Calculated properties

r2SCAN+rVV10 gives rhombohedral CsGeSbCl₆ (R3m, No. 160) a density of 2.80 g/cm^3 and a crystal binding energy relative to isolated atoms of 3.05 eV/atom.
r2SCAN+rVV10 gives cubic Na₃SbTe₃ (P2₁3, No. 198) a density of 4.40 g/cm^3, a decomposition energy ΔEd (compound minus competing phases) of 9 meV/atom and a crystal binding energy relative to isolated atoms of 2.73 eV/atom.